Computed values

We ran SevenNet-0 (machine-learned potential) on Ag2CS3 in P21/m and found that its elastic Debye temperature θD is 150.7 K.

We ran DFT (PBEsol) on the scandium silver carbide Sc2AgC in R-3m, rhombohedral and found that its elastic Debye temperature θD is 363.9 K.

When intermetallic Sr4Pt in P2/m, monoclinic is calculated with DFT (r2SCAN), the elastic Debye temperature θD is 130.8 K.

When Sc2PO in R-3m is calculated with DFT (PBEsol), the elastic Debye temperature θD is 604.6 K.

We ran PET-OMat-S (machine-learned potential) on K4SiCN4 in C2/m and found that its elastic Debye temperature θD is 285.1 K.

When intermetallic ScCuAl2 in P4/mmm, tetragonal is calculated with DFT (PBEsol), the elastic Debye temperature θD is 514.3 K.

When Pb2CdSe2Te in P-3m1 is calculated with DFT (PBEsol), the elastic Debye temperature θD is 179.7 K.

We ran DFT (PBEsol) on the calcium gallium aluminum sulfide CaGaAlS4 in P4/nbm, tetragonal and found that its elastic Debye temperature θD is 356.4 K.

When the potassium titanium oxide KTiO3 in C2/m, monoclinic is calculated with DFT (PBEsol), the elastic Debye temperature θD is 543.7 K.

We ran DFT (r2SCAN) on scheelite-type barium tungstate in I41/a, tetragonal (input structure in space group C2/c) and found that its elastic Debye temperature θD is 264.3 K.

We ran DFT (PBEsol) on the francium lithium sulfide FrLi3S2 in P-3m1, trigonal and found that its elastic Debye temperature θD is 130.4 K.

When intermetallic TaW3Mo4 in Pmmm, orthorhombic is calculated with hybrid DFT (HSE06), the elastic Debye temperature θD is 422.4 K.

We ran DFT (PBEsol) on the sodium actinium lead selenide NaAcPb2Se4 in I4/mmm, tetragonal and found that its elastic Debye temperature θD is 201.2 K.

When Hg2GaAl in C2/m is calculated with DFT (PBEsol), the elastic Debye temperature θD is 154.9 K.

When the indium vanadium selenide InVSe2 in P-6m2, hexagonal is calculated with hybrid DFT (HSE06), the elastic Debye temperature θD is 251.0 K.

When intermetallic TiNbAl6 in C2/m, monoclinic is calculated with DFT (PBEsol), the elastic Debye temperature θD is 656.9 K.

When MoWPbSrO8 in I-4, tetragonal is calculated with DFT (PBEsol), the elastic Debye temperature θD is 286.6 K.

When the lutetium yttrium oxide LuYO3 in P2/m, monoclinic is calculated with SevenNet-l3i5 (machine-learned potential), the elastic Debye temperature θD is 321.2 K.

When Zn4SSe2Te in I-42m, tetragonal is calculated with BEEF-vdW, the elastic Debye temperature θD is 265.5 K.

We ran DFT (PBEsol) on Ba4SbBiO in I4mm, tetragonal and found that its elastic Debye temperature θD is 180.5 K.

When intermetallic MgPt2Al in I4/mmm, tetragonal is calculated with hybrid DFT (HSE06), the elastic Debye temperature θD is 330.7 K.

We ran PET-OMat-S (machine-learned potential) on the cesium magnesium chloride CsMg2Cl5 in C2, monoclinic and found that its elastic Debye temperature θD is 113.7 K.

We ran DFT (PBEsol) on intermetallic AlTaW4 in Cmmm, orthorhombic and found that its elastic Debye temperature θD is 293.0 K.

When intermetallic NbNi3Al4 in Pm, monoclinic is calculated with DFT (PBEsol), the elastic Debye temperature θD is 428.0 K.

We ran DFT (PBEsol) on Sc4PN3 in Pm-3m, cubic and found that its elastic Debye temperature θD is 769.2 K.

When SnSi2Ge3 in Cm, monoclinic is calculated with PET-OMAD-S (machine-learned potential), the elastic Debye temperature θD is 318.2 K.

We ran DFT (PBEsol) on the zinc aluminum tin nitride ZnAl2SnN4 in I-4, tetragonal and found that its elastic Debye temperature θD is 613.2 K.

When the magnesium scandium sulfide MgScS2 in R-3m, rhombohedral is calculated with hybrid DFT (HSE06), the elastic Debye temperature θD is 548.9 K.

We ran DFT (PBEsol) on Sc2Hg2Cu2TeS5 in P1, triclinic and found that its elastic Debye temperature θD is 174.1 K.

We ran DFT (PBEsol) on In6PAs5 in C222, orthorhombic and found that its elastic Debye temperature θD is 244.8 K.

When strontium phosphide in C2/m, monoclinic is calculated with PET-OMat-S (machine-learned potential), the elastic Debye temperature θD is 238.2 K.

We ran DFT (PBEsol) on ScSbO3 in R3m, rhombohedral and found that its elastic Debye temperature θD is 361.4 K.